chlorine incorporated in place of oxygen in an amorphous InGaZnO4 network quenched at 3 kelvin per picosecond | HISS (remark: a learned potential made the glass; not checked against measurements) | intersite standard deviation of the energy change on filling the oxygen vacancy (per ½Cl2 consumed, vacant site charge 0, filled site charge +1, ε_F at the CBM): 0.58 eV | intersite standard deviation of the energy change on filling the oxygen vacancy (per ½Cl2 consumed, vacant site charge +2, filled site charge +1, ε_F at the CBM): 0.74 eV
O-site N in amorphous In-Ga mixed oxide ([In]:[Ga] = 3:1) | r2SCAN (remark: a learned potential made the glass; not checked against measurements, and a related check on crystals missed; the sites that gave a value needn't be typical) | intersite standard deviation of the energy change on filling the oxygen vacancy (per ½N2 consumed, vacant site charge 0, filled site charge -1, ε_F at the CBM): 0.39 eV
substitutional F at the O site in a-InGaZnO with In:Ga:Zn = 1:1:2 | DD-PBE0 (remark: a learned potential made the glass; not checked against measurements) | intersite standard deviation of the energy change on filling the oxygen vacancy (per ½F2 consumed, vacant site charge 0, filled site charge +1, ε_F at the CBM): 0.38 eV | intersite standard deviation of the energy change on filling the oxygen vacancy (per ½F2 consumed, vacant site charge +2, filled site charge +1, ε_F at the CBM): 0.53 eV